DFT results

formula	space group	theory	calculated band-gap energy [eV]
Na$_2$PtH$_6$	Fm$\bar{3}$m	DFT-HSE06	4.61